Calculated properties

[rev-vdW-DF2] MoH2Cp2 adsorbed on Si-terminated tetragonal MoSi2(112) (remark: some starts fell apart, so it may be short-lived): minimum adsorbate–surface Mo–Si distance = 2.90 Å, minimum adsorbate–surface H–Si distance = 1.90 Å, longest Mo–C bond in the adsorbed species = 2.36 Å, longest C–C bond in the adsorbed species = 1.44 Å, longest Mo–H bond in the adsorbed species = 1.74 Å